amorphous In-Ga-Zn oxide (In:Ga:Zn = 2:1:1), In atom (bonded to 5 O and 1 H; to 6 O without the defect; 2.02 Å from the defect) at an O vacancy holding two H (charge 0; as two H on metals; the missing O was bonded to 2 In and 2 Zn; nearest metals Zn at 2.0 Å, In at 2.1 Å, In at 2.2 Å, Zn at 2.5 Å and Zn at 3.4 Å) by DFT-r2SCAN (remark: such values missed their lab check, which had only other elements; a learned potential made the glass) -> ¹¹⁵In quadrupolar coupling constant C_Q -107 MHz, asymmetry parameter η of the electric field gradient tensor 0.35
amorphous 1:1:4 indium-gallium-zinc oxide, In atom (bonded to 6 O at 2.06 to 2.34 Å), defect-free, quenched sample 4 by r²SCAN with semicore states (remark: such values missed their lab check, which had only other elements; a learned potential made the glass) -> ¹¹⁵In quadrupolar coupling constant C_Q -273 MHz
a-InGaZnO₄ at a low density of 5.24 g/cm³, In atom (bonded to 6 O; 3.47 Å from the defect) at an O vacancy holding one H (charge +1; as H on metal; the missing O was bonded to 1 In, 1 Ga and 1 Zn; nearest metals Ga at 1.6 Å, Zn at 2.1 Å, In at 2.5 Å, Zn at 3.0 Å and In at 3.6 Å) by HSE06 on r²SCAN geometries (remark: such values missed their lab check, which had only other elements; a learned potential made the glass) -> ¹¹⁵In quadrupolar coupling constant C_Q 204 MHz
amorphous In-Ga-Zn oxide (In:Ga:Zn = 3:1:1), In atom (neighbours O at 2.07, 2.13, 2.17 and 2.40 Å; H at 1.82 Å; nearest metal Ga at 3.13 Å; 1.82 Å from the defect) at interstitial H (charge -1; as H on metal; nearest metals In at 1.8 Å, In at 2.2 Å, Ga at 2.6 Å, In at 2.8 Å and In at 3.4 Å) by DFT-r2SCAN (remark: such values missed their lab check, which had only other elements; a learned potential made the glass; usually not the lowest form at this charge; includes a lasting rearrangement of the glass) -> ¹¹⁵In quadrupolar coupling constant C_Q 355 MHz, asymmetry parameter η of the electric field gradient tensor 0.57